r²SCAN run on IrO2 (P42/mnm), interstitial Cl, most stable site, Cl takes a site of O and pushes that atom out, Cl next to 3 Ir and 2 O, host O displaced off the lattice sites finished: shortest Cl-Ir interatomic distance = 2.16 Å, shortest Cl-O interatomic distance = 2.69 Å, Cl–vacancy distance (vacancy on the nearest ideal O site) = 0.01 Å